Computed values

titanium at the Σ9 (221)[1-10] symmetric tilt grain boundary in fcc copper, 1 solute atom per 0.77 nm² / DFT-PBEsol (remark: the same calculation in r2SCAN missed its lab check) / minimum segregation energy over all sites, relative to a substitutional site in bulk Cu (negative if bound) -0.24 eV